First-principles data

formula; space group; case; functional; result; measured
Ag₂CdGeSe₂Te₂; No. 5; -; r²SCAN+rVV10; "shear modulus of elasticity 13 GPa; elastic modulus 36 GPa"; -
B₂CoFe; No. 26; -; the RPA on formation and cohesion (on r²SCAN's orbitals); atomisation energy per atom within the random phase approximation (RPA) 5.14 eV/atom; -
B₂Cr₂Mg; No. 139; -; DFT-r2SCAN; V/N 11.3 Å³/atom; -
OsAsTe; P21/c; -; DFT-HSE06; calculated energy gap 0.97 eV; -
Co₄Fe₃Ga; No. 123; -; DFT-PBEsol; "maximum local magnetic moment 2.76 Bohr magnetons; saturation magnetization 1.85 T; absolute spin polarisation at the Fermi level 28 %; energy of the lowest non-ferromagnetic order relative to the ferromagnetic state 121 meV per magnetic atom"; -
HfTcV (112); No. 74; -; DFT-r2SCAN; surface formation energy 2.91 J/m^2; -
BN₂Ti₄; No. 63; -; PBEsol+DMFT at 600 K with a fixed double counting, paramagnetic; "DMFT gap in the paramagnetic phase 0.0 eV; DFT+DMFT mass enhancement factor 1.16; electronic specific heat coefficient γ per formula unit from dynamical mean-field theory 7.0 mJ/(mol K²); highest DMFT-calculated instantaneous local moment along the quantization axis 1.52 Bohr magnetons; largest dynamically screened local magnetic moment along a single axis in the paramagnetic phase (DMFT) 0.08 Bohr magnetons"; -
černýite (CCdTS); -; -; DFT-r2SCAN; "ρ_calc 4.78 g/cm³; energy above the convex hull of competing phases 6 meV/atom; cohesive energy of the solid 3.51 eV/atom"; density 4.75 g/cm³ (tetragonal)
BaCl₅Gd; No. 15; -; r²SCAN+rVV10; calculated energy gap 3.39 eV; -
Al₃BaSi (110); No. 107; -; DFT-r2SCAN; work function Φ 3.40 eV; -
Cu₂S₂SnTe; No. 36; -; DFT-r2SCAN; E_form -0.31 eV/atom; -
CrNb₄S₈; No. 194; -; r²SCAN+rVV10; "ρ_calc 4.91 g/cm³; energy above the convex hull of competing phases -20 meV/atom; cohesive energy of the solid 5.60 eV/atom; density of states at the Fermi level 0.25 per eV per atom"; -
chalcopyrite-type CuN₂P; -; -; AFQMC on cohesion (with the RPA's size correction); "atomisation energy per atom calculated with AFQMC 4.49 eV/atom; ratio of the correlation contribution to the total cohesive energy 54 %"; -
Ga₅Ti₄Zn; No. 83; -; isotropic Eliashberg theory in r²SCAN; r2SCAN-based critical temperature within the isotropic Migdal–Eliashberg formalism 0.0 K; -
Co₄MnTa (211); No. 216; -; DFT-r2SCAN; surface formation energy 2.74 J/m^2; -
Ag₉Al₂Sr; No. 141; -; DFT-r2SCAN; V/N 19.1 Å³/atom; -
rhombohedral BiAlO3; R3c; -; r²SCAN+rVV10; V/N 11.0 Å³/atom; -
Au₅GePd₆; No. 71; -; DFT-r2SCAN; "ρ_calc 14.63 g/cm³; energy above the convex hull of competing phases -1 meV/atom; cohesive energy of the solid 4.02 eV/atom; density of states at the Fermi level 0.25 per eV per atom"; -
GeNiTi; No. 62; -; DFT-r2SCAN; incompressibility 172 GPa; -
AgAuZn2; Fm-3m; -; DFT-r2SCAN; net spin moment 0.00 Bohr magnetons per atom; -
Ga₄O₉V₂; No. 165; -; DFT-HSE06; calculated energy gap 2.49 eV; -
sulvanite-type copper tantalum telluride; -; -; the RPA on formation and cohesion (on r²SCAN's orbitals); "atomisation energy per atom within the random phase approximation (RPA) 3.68 eV/atom; formation energy from exact exchange plus RPA correlation (EXX+RPA) -0.337 eV/atom"; -
CePdPtGe2; P4/nmm; -; DFT-r2SCAN; "maximum local magnetic moment 0.96 Bohr magnetons; saturation magnetization 0.00 T; absolute spin polarisation at the Fermi level 0.00 %; energy of the lowest non-ferromagnetic order relative to the ferromagnetic state -6 meV per magnetic atom"; -
YAl3N4; P-43m; -; DFT-r2SCAN; incompressibility 174 GPa; -
C₁₁H₁₅BF₂; No. 2; -; G₀W₀@r²SCAN; calculated smallest vertical QP gap minus fundamental QP gap (G₀W₀ without e–h interaction) 0.14 eV; -
X2-scandium monosilicate; -; compare: mixture; DFT-PBEsol; "V0 (PBEsol) 11.62 Å³/atom; E_form at the PBEsol level -3.353 eV/atom"; -
InIrO₄; No. 13; -; DFT-r2SCAN; calculated energy gap 0.00 eV; -
Ca2BiF; P21/c; -; r²SCAN+rVV10; net spin moment 0.00 Bohr magnetons per atom; -
CS₂Sc₃; No. 71; -; DFT-r2SCAN; "ρ_calc 3.63 g/cm³; energy above the convex hull of competing phases 36 meV/atom; cohesive energy of the solid 6.00 eV/atom; density of states at the Fermi level 0.28 per eV per atom"; -
Al₂LiPt; No. 225; -; DFT-PBEsol; E_form -0.83 eV/atom; -
CaH₇Sc₂; No. 139; -; DFT-r2SCAN; "shear modulus of elasticity 62 GPa; elastic modulus 148 GPa"; -
Ge₂Ir₂La; No. 129; -; DFT-r2SCAN; V/N 18.7 Å³/atom; -